DFT results

* GaSb3As4 (P-3m1): DFT-PBEsol wavenumber of the lowest-lying optical phonon at the Brillouin zone centre (negative if imaginary) -83.75 cm^-1
* YCuOSe (P4/nmm), 2.5 GPa: DD-PBE0 computed direct band gap 2.442 eV; vs experiment: YCuOSe (P4/nmm) at ambient pressure: optical gap = 2.58 eV (polycrystal, bulk)
* Ti3PtZn2 (P-3m1): PET-OMat-S (machine-learned potential) average volume per atom 16 Å^3/atom
* ZnBi2TiO6 (R3): LDA+U conduction-band effective mass 0.86 m0
* ordered Hg0.5Zn0.5S (Pna21), (001) plane strained biaxially by -1%: Stillinger-Weber (force field) wavenumber of the lowest-lying optical phonon at the Brillouin zone centre (negative if imaginary) 58.33 cm^-1
* Fr3CsPt2H4 (Amm2), +1.5% biaxial strain in the (100) plane: DFT (r2SCAN) wavenumber of the lowest-lying optical phonon at the Brillouin zone centre (negative if imaginary) 18.50 cm^-1
* ordered Cs0.5Rb0.5AuO2 (Amm2): DFT (r2SCAN) wavenumber of the lowest-lying optical phonon at the Brillouin zone centre (negative if imaginary) 53.03 cm^-1
* PdTeI2 (P21/m): GAM electronic density of states near the Fermi level (within about 0.4 eV) 0.234 states/eV per atom